| Crystal | Space group | System | Theory | Remark | Result | experimental value |
|---|---|---|---|---|---|---|
| NbAl | Cmmm | zinc incorporated on the aluminum sublattice (ZnAl) (site 2 of 2), 5.56% Zn doping | WC | - | density of states within about 0.4 eV of the Fermi level 0.541 states/eV per atom | - |
| MnPtS4 | P2/m | - | r2SCAN | - | magnetic moment 0.5 μB per atom | - |
| AlN | F-43m | selenium incorporated on the nitrogen sublattice (SeN), site fraction 1/27 | PBEsol | - | substitution energy 4.9 eV | - |
| α-SnO | - | neutral hydrogen interstitial (H_i), 32-atom host supercell | PBE+D3(BJ) | - | largest shift of a host atom 0.515 Å | - |
| GeC | P63/mmc | sheet, 5 layers | rev-vdW-DF2 | - | electron affinity 4.6 eV | - |
| HfTaSi (110) | Fmmm | 4.5 Å thick film | WC | doubtful: it includes the strain energy of another functional's geometry | surface energy 2.5 J/m² | - |
| CaFCl | P63/mmc | - | PBE | - | computed smallest direct gap 5.542 eV | - |
| RuRh | R-3m | (11-20) surface, 4.0 Å film | revPBE | - | density of states within about 0.2 eV of the Fermi level 1.475 states/eV per atom | - |
| Cd3SeTe2 | C2 | - | PBEsol | doubtful: the average over energy may be far from the value at the Fermi level itself, and can even change the other way | density of states within about 0.4 eV of the Fermi level 0.014 states/eV per atom | - |
| InGaAl2O6 | R3 | silicon incorporated on the gallium sublattice (SiGa), site fraction 1/4 | PET-OMat-S (machine-learned potential) | - | substitution energy -0.8 eV | - |
| 2H-GaP (11-20) | - | 7.7 Å thick film | MS2 | - | ionization energy 5.8 eV | GaP (F-43m): ionisation energy = 5.86 eV |
| Mg3NH3 | Pm-3m | neutral nitrogen monovacancy (VN), 56-atom host supercell | PBEsol | - | largest spin moment on one atom 0.020 μB | - |
| zinc-blende SiGe (110) | F-43m | hydrogen-terminated film, 11.9 Å thick | RPBE | - | electron affinity 3.4 eV | - |
| Ge2BiSbTe5 | Cm | - | LDA | - | volume 30 Å³ per atom | - |
| CoRu (110) | P4/mmm | 10.8 Å thick film | PBE | - | work function 4.6 eV | - |
| Pt3ZnS5O | Amm2 | - | r2SCAN | - | density of states within about 0.4 eV of the Fermi level 0.205 states/eV per atom | - |
| LaYNb2O8 | C2 | - | PBE | - | hole mass (harmonic mean over directions) 1.798 m_e | - |
| Al2O3 | R3m | silicon incorporated on the aluminum sublattice (SiAl) (5-fold site), site fraction 1/14 | r2SCAN | - | substitution energy 4.9 eV | - |
| Si2CGe | R3m | - | PBE+D3(BJ) | - | volume 16 Å³ per atom | - |
| ZrTiSe4 | P2/m | sheet, 3 layers | r2SCAN+SOC | doubtful | density of states within about 0.2 eV of the Fermi level 0.110 states/eV per atom | - |
| InGaO3 | Cm | arsenic incorporated on the oxygen sublattice (AsO) (next to 2 Ga), site fraction 1/18 | LDA | - | computed gap between filled and empty levels 0.000 eV | - |
| LaPd2Sb2 (100) | P4/nmm | 6.9 Å thick film | LDA | - | surface energy 1.0 J/m² | - |
| AgBiPCl | R3m | - | PET-MAD-S 1.6+D3(BJ) (machine-learned potential) | - | elastic constant C44 4.41 GPa; Poisson's ratio (Hill average) 0.427 | - |
| WGeSi | I4mm | chromium incorporated on the tungsten sublattice (CrW), site fraction 1/9 | PBE | - | substitution energy 0.2 eV | - |
| TaAl12 | Im-3 | (001) surface, 11.5 Å film | PBEsol | - | density of states within about 0.2 eV of the Fermi level 0.427 states/eV per atom | - |
| AuSn2In2 | C2 | silver incorporated on the gold sublattice (AgAu) (site 1 of 2), site fraction 1/6 | r2SCAN | - | density of states within about 0.4 eV of the Fermi level 0.383 states/eV per atom | - |
| ZrNi | - | thin film exposing the (010) face, ~10 Å thick, outermost Zr replaced by Ti | PBEsol | - | work function 3.4 eV | - |
| In2AlAs3 (11-20) | P3m1 | 8.5 Å thick film | revPBE | - | ionization energy 5.0 eV | - |
| Ag2F | P-3m1 | O substituting for F, 1 in 9 | LDA | - | substitution energy 1.7 eV | - |
| Ba4Zn2AsPBi2 | Cm | - | PBEsol | - | formation energy -0.9 eV per atom | - |
| TiTaCo6 | P4/mmm | Zr substituting for Ta, 1 in 4 | LDA | - | lattice constant a 3.539 Å; lattice constant c 7.049 Å; mean distance from the doped site to its 12 nearest neighbours 2.550 Å; change in volume per atom 0.722 % | - |
| scotlandite (PbSO3) | - | (010) surface plane, 5.3 Å thick film | HSE06@PBE | - | ionization energy 6.9 eV | - |